First-principles data

crystal & space group & case & functional & total energy per atom referenced to zero strain [meV per atom] & stress along the uniaxial loading direction (positive for tension) [GPa] \\
\hline
YAlO$_3$ (yttrium orthoaluminate) & R$\bar{3}$c & uniaxial strain ε = +0.5% along [0001] & DFT (PBEsol) & 0.221 & 1.670 \\